PET-MAD-S 1.6 (machine-learned potential) gives O8Ti3Zr [#12] an atomic volume of 11.0 Å³/atom.

PBE+D3(BJ) predicts that NbSSe [#187] (+3% uniaxial deformation along [0001]) has an average lateral strain of -0.140 %.

r2SCAN predicts that GaSi [#194] has a DOS near EF (about ±0.2 eV) of 0.392 states/eV per atom and an average vF of 12.74 10⁵ m/s.

Stillinger-Weber (force field) gives CdHgSeTe [P3m1] (-1% biaxial strain in the (0001) plane) an atomic volume of 30.5 Å³/atom.

MACE-MPA-0 (machine-learned potential) gives DyNbS4 [I-4m2] (at 2 GPa) an atomic volume of 24.5 Å³/atom.

LDA+U gives MnSnTa2O8 [C2/m] (spins alternating (010) planes) a largest local magnetic moment (spin contribution) of 4.467 Bohr magnetons.

PET-MAD-S 1.6 (machine-learned potential) predicts that C3GeSi2 [#156] (remark: doubtful: it includes the strain energy of another functional's geometry) has a ΔHf of 0.57 eV atom⁻¹.

r2SCAN gives C2FSc3 [#164] an effective mass of electrons of 0.43 m₀.

GW (G₀W₀@PBEsol) predicts that HZO (HfZrO4) [#65] (+3% strain along the [001] axis, no transverse cell relaxation) has a computed direct band gap of 5.131 eV.

PBE gives AlN [Fm-3m] (-3% biaxial strain in the (110) plane) a total energy per atom referenced to zero strain of 33.74 meV per atom and an average in-plane stress (σxx + σyy)/2 (tensile > 0) of -22.20 GPa.

PBEsol predicts that AlN2Sc [#123] ((110)-plane biaxial strain: -1.6%) has a lowest zone-center optical phonon frequency (negative if imaginary) of 138.9 cm^-1.

r2SCAN+D3(BJ)-ATM predicts that Ga2In2SSe3 [#156] has a ΔHf of -0.68 eV atom⁻¹.

LDA gives β-tetraphosphorus pentasulfide (-0.75% uniaxial deformation along [001]) a computed direct band gap of 2.088 eV.

SevenNet-0+D3(BJ) (machine-learned potential) gives BiC2V [#186] ((0001)-plane biaxial strain: -2.4%) (remark: doubtful: it relaxed to a cell whose proportions differ from the given one's by over 8%) an atomic volume of 14.2 Å³/atom.

PET-MAD-S 1.6 (machine-learned potential) predicts that A-type lanthanum oxide (+2% uniaxial deformation along [1-100]) has a total energy per atom referenced to zero strain of 1.045 meV per atom and an axial stress under uniaxial loading (tensile positive) of 1.045 GPa.

PBEsol gives GePt2Si [#11] a ΔHf of -0.60 eV atom⁻¹.